Relaxed structures from a DFT study of one O atom on free-standing graphene with a six-atom hole (one ring) whose 6 rim atoms are replaced by O

They can include metastable forms, forms that only their symmetry keeps from distorting, and reference structures, such as a clean host or a free molecule. Many lattices were held, and may come from another functional. Learned potentials proposed many of the starting structures, and made any amorphous part.

A sheet (60 C and 7 O atoms, net moment 2 μB), relaxed in r2SCAN+rVV10:
67
Lattice="14.7365 0 0 -7.3683 12.7622 0 0 0 14" pbc="T T F"
O 4.609 11.624 5.732
C 3.691 12.123 6.395
C 11.044 0.785 6.715
O 12.243 1.452 6.691
C 12.293 2.824 6.835
C 2.476 11.364 6.816
C 8.596 0.714 6.897
C 9.825 1.44 6.874
O -0.005 2.826 6.893
C 9.825 2.856 6.926
C -1.214 3.515 6.895
C 11.068 3.549 6.907
C 1.247 12.048 6.901
C 3.641 0.695 7.028
C 6.123 0.7 6.992
O 2.443 1.403 7.01
C 4.885 1.393 7.008
C 7.366 1.413 6.958
C 2.428 2.795 6.991
C 4.895 2.82 7.011
C 7.364 2.829 6.982
C 1.209 3.504 6.953
C 3.656 3.524 7.013
C 6.126 3.53 7.011
C 8.599 3.546 6.976
C -1.225 4.937 6.952
C 1.232 4.931 6.975
C 3.674 4.942 7.027
C 6.138 4.953 7.04
C 8.606 4.962 7.012
C 11.064 4.961 6.966
C -2.446 5.662 6.975
C 0.005 5.659 6.977
C 2.454 5.654 7.009
C 7.376 5.665 7.048
C 9.828 5.667 7.012
C -2.444 7.09 7.01
C 0.009 7.077 7.005
C 2.461 7.086 7.032
C -3.681 7.802 7.046
C -1.223 7.795 7.009
C 1.246 7.799 7.025
C -1.229 9.221 7.013
C 1.259 9.228 7.007
C -2.458 9.926 7.042
C 0.015 9.931 6.991
C 2.503 9.947 7.006
C 0.005 11.34 6.985
C -2.476 11.353 7.044
C -1.239 12.05 7.009
C 4.913 5.663 7.063
C 4.922 7.078 7.122
C 7.391 7.071 7.096
C 9.834 7.091 7.056
C 3.695 7.809 7.115
C 6.165 7.779 7.145
C 8.614 7.801 7.114
C -3.698 9.222 7.068
C -4.925 9.943 7.124
O -4.917 11.334 7.124
C -3.723 12.046 7.066
C 3.717 9.215 7.197
C 8.598 9.224 7.184
C 6.207 9.163 7.302
O 7.386 9.868 7.327
C 4.982 9.89 7.615
O 5.009 10.941 8.268

A sheet (60 C and 7 O atoms), relaxed in r2SCAN+rVV10:
67
Lattice="14.7365 0 0 -7.3683 12.7622 0 0 0 14" pbc="T T F"
O 7.397 9.923 6.205
O 4.893 11.369 6.21
C 3.64 0.703 6.283
C 6.122 0.709 6.294
C 8.601 0.709 6.3
C 11.077 0.712 6.29
O 2.443 1.416 6.278
C 4.885 1.405 6.289
C 7.361 1.421 6.295
C 9.838 1.405 6.294
O 12.281 1.41 6.275
O 0.003 2.825 6.28
C 2.434 2.808 6.286
C 4.9 2.829 6.291
C 7.365 2.829 6.29
C 9.834 2.83 6.29
C 12.304 2.802 6.283
C -1.213 3.506 6.285
C 1.213 3.513 6.287
C 3.658 3.538 6.293
C 6.126 3.535 6.292
C 8.608 3.535 6.29
C 11.076 3.53 6.289
C -1.228 4.934 6.29
C 1.233 4.938 6.294
C 11.061 4.95 6.295
C 3.676 4.957 6.306
C 6.137 4.967 6.3
C 8.605 4.959 6.292
C -2.45 5.657 6.294
C -0.002 5.66 6.293
C 2.452 5.664 6.306
C 4.916 5.678 6.317
C 7.372 5.672 6.295
C 9.825 5.665 6.301
C -2.453 7.087 6.294
C -0.004 7.074 6.294
C 2.457 7.098 6.319
C 7.374 7.094 6.316
C 9.825 7.097 6.309
C -3.689 7.804 6.298
C -1.235 7.794 6.291
C 1.231 7.8 6.302
C 8.61 7.82 6.313
C -3.704 9.225 6.292
C -1.245 9.224 6.29
C 1.224 9.222 6.297
C 8.597 9.242 6.291
C -2.468 9.933 6.289
C -0.01 9.933 6.294
C 2.454 9.935 6.319
C -4.924 9.95 6.286
O -4.921 11.342 6.271
C -0.009 11.343 6.303
C -2.483 11.358 6.288
C 2.465 11.368 6.317
C -3.727 12.058 6.281
C -1.247 12.056 6.295
C 1.231 12.058 6.312
C 3.703 12.068 6.295
C 4.934 7.107 6.362
C 3.686 7.828 6.364
C 6.162 7.79 6.377
C 3.663 9.233 6.38
C 6.206 9.262 6.557
C 4.916 10.006 6.559
O 5.616 9.726 7.795

A sheet (60 C and 7 O atoms, net moment 2 μB), relaxed in r2SCAN+rVV10:
67
Lattice="14.7365 0 0 -7.3683 12.7622 0 0 0 14" pbc="T T F"
C 3.645 0.704 0.019
C 6.126 0.708 0.018
C 8.608 0.708 0.018
C 11.089 0.704 0.02
O 2.446 1.413 0.019
C 4.888 1.404 0.019
C 7.367 1.422 0.018
C 9.846 1.404 0.018
O 12.289 1.413 0.021
O -0.001 2.825 0.02
C 2.431 2.806 0.019
C 4.899 2.83 0.019
C 7.367 2.83 0.017
C 9.835 2.83 0.018
C 12.303 2.807 0.019
C -1.214 3.51 0.019
C 1.213 3.51 0.019
C 3.659 3.534 0.019
C 6.127 3.539 0.018
C 8.608 3.539 0.017
C 11.076 3.534 0.018
C -1.231 4.937 0.018
C 1.229 4.936 0.019
C 3.675 4.953 0.019
C 6.133 4.967 0.018
C 8.601 4.967 0.017
C 11.06 4.953 0.017
C -2.452 5.66 0.018
C -0.001 5.66 0.019
C 2.45 5.66 0.019
C 4.914 5.671 0.018
C 7.367 5.687 0.017
C 9.821 5.671 0.017
C -2.454 7.092 0.017
C -0.001 7.076 0.018
C 2.453 7.092 0.018
C 4.916 7.103 0.018
C 7.367 7.104 0.018
C 9.818 7.103 0.017
C -3.693 7.81 0.017
C -1.235 7.796 0.017
C 1.233 7.796 0.018
C 3.691 7.81 0.018
C 6.137 7.827 0.019
C 8.597 7.827 0.018
C -3.709 9.23 0.018
C -1.242 9.225 0.017
C 1.239 9.225 0.018
C 3.707 9.23 0.019
C 6.153 9.253 0.02
C 8.581 9.253 0.019
C -2.468 9.933 0.017
C -0.001 9.934 0.017
C 2.466 9.933 0.019
O 7.367 9.937 0.02
C -4.937 9.957 0.019
C 4.935 9.957 0.02
C -0.001 11.342 0.017
O 4.92 11.35 0.02
O -4.923 11.35 0.02
C -2.48 11.36 0.018
C 2.477 11.36 0.019
C -3.723 12.059 0.019
C -1.242 12.056 0.017
C 1.24 12.055 0.018
C 3.721 12.059 0.02
O 7.348 12.745 0.083

A sheet (60 C and 7 O atoms), relaxed in r2SCAN+rVV10:
67
Lattice="14.7365 0 0 -7.3683 12.7622 0 0 0 14" pbc="T T F"
C 3.643 0.704 6.147
C 6.125 0.708 6.144
C 8.608 0.708 6.146
O 2.445 1.412 6.144
C 4.887 1.403 6.142
C 7.366 1.421 6.139
C 9.843 1.41 6.139
C 2.43 2.804 6.146
C 4.899 2.829 6.136
C 7.367 2.83 6.132
C 9.834 2.834 6.135
C 3.657 3.533 6.141
C 6.126 3.538 6.131
C 8.607 3.54 6.132
C 11.075 3.536 6.145
C 3.674 4.952 6.144
C 6.133 4.967 6.131
C 8.601 4.967 6.134
C 11.059 4.955 6.147
C 4.913 5.671 6.138
C 7.368 5.685 6.132
C 9.821 5.671 6.142
C 4.916 7.103 6.146
C 7.37 7.101 6.134
C 9.819 7.102 6.147
C 6.141 7.821 6.138
C 8.599 7.824 6.145
C 11.091 0.718 6.161
O 12.281 1.415 6.164
O -0.003 2.825 6.154
C 12.301 2.809 6.155
C -1.214 3.509 6.156
C 1.211 3.509 6.153
C -1.231 4.936 6.158
C 1.228 4.935 6.157
C -2.452 5.66 6.156
C -0.001 5.659 6.162
C 2.449 5.659 6.154
C -2.455 7.092 6.161
C -0.001 7.076 6.171
C 2.452 7.091 6.166
C -3.693 7.81 6.156
C -1.235 7.796 6.17
C 1.233 7.796 6.18
C 3.69 7.808 6.165
C -3.71 9.23 6.158
C -1.242 9.225 6.172
C 1.24 9.225 6.193
C 3.705 9.228 6.196
C 6.167 9.248 6.16
C 8.582 9.25 6.155
C -2.469 9.933 6.163
C -0.001 9.933 6.18
C 2.468 9.934 6.209
C 4.941 9.923 6.201
O 7.366 9.929 6.164
C -4.937 9.958 6.156
O -4.924 11.349 6.155
C -0.002 11.342 6.166
C -2.481 11.36 6.157
C 2.475 11.359 6.196
C -3.725 12.058 6.153
C -1.244 12.056 6.154
C 1.237 12.055 6.165
C 3.694 12.081 6.201
O 4.927 11.354 6.388
O 5.22 11.523 7.869

A sheet (60 C and 7 O atoms, net moment 2 μB), relaxed in r2SCAN+rVV10:
67
Lattice="14.7365 0 0 -7.3683 12.7622 0 0 0 14" pbc="T T F"
C 3.659 0.723 5.931
C 6.141 0.726 5.938
C 8.624 0.725 5.939
C 11.107 0.723 5.932
O 2.46 1.431 5.928
C 4.904 1.421 5.934
C 7.383 1.439 5.938
C 9.862 1.421 5.936
O 12.304 1.43 5.928
O 0.014 2.843 5.93
C 2.446 2.823 5.929
C 4.914 2.848 5.931
C 7.383 2.848 5.935
C 9.85 2.848 5.936
C 12.318 2.824 5.933
C -1.199 3.527 5.933
C 1.227 3.527 5.93
C 3.673 3.552 5.929
C 6.142 3.557 5.931
C 8.623 3.556 5.935
C 11.091 3.552 5.935
C -1.216 4.954 5.936
C 1.243 4.954 5.931
C 3.69 4.971 5.926
C 6.148 4.985 5.926
C 8.616 4.985 5.932
C 11.074 4.971 5.936
C -2.438 5.678 5.937
C 0.014 5.678 5.934
C 2.465 5.678 5.928
C 4.928 5.689 5.923
C 7.382 5.705 5.926
C 9.835 5.689 5.933
C -2.44 7.11 5.937
C 0.013 7.094 5.935
C 2.467 7.11 5.927
C 4.93 7.121 5.917
C 7.382 7.122 5.92
C 9.832 7.121 5.931
C -3.679 7.829 5.934
C -1.221 7.814 5.937
C 1.248 7.814 5.932
C 3.706 7.828 5.92
C 6.152 7.845 5.913
C 8.611 7.845 5.925
C -3.696 9.249 5.932
C -1.227 9.243 5.937
C 1.254 9.243 5.934
C 3.722 9.247 5.919
C 6.168 9.27 5.907
C 8.593 9.273 5.921
C -4.923 9.977 5.926
C -2.454 9.952 5.935
C 0.014 9.951 5.938
C 2.481 9.951 5.93
C 4.949 9.973 5.91
O 7.379 9.956 5.905
O -4.909 11.369 5.924
C -2.465 11.379 5.935
C 0.014 11.36 5.939
C 2.493 11.377 5.935
O 4.938 11.367 5.917
C -3.709 12.078 5.931
C -1.227 12.074 5.938
C 1.256 12.073 5.939
C 3.738 12.076 5.929
O 6.405 11.469 8.095
